First-principles data

PbGa2Br2Cl2 (C2/m); r²SCAN+rVV10; formation energy per atom -0.85 eV per atom
Ba2NiAuN (P4/mmm); r2SCAN; average Bader volume of Ba 25.6 Å^3; average Bader volume of Ni 19.1 Å^3; average Bader volume of Au 33.5 Å^3; average Bader volume of N 14.4 Å^3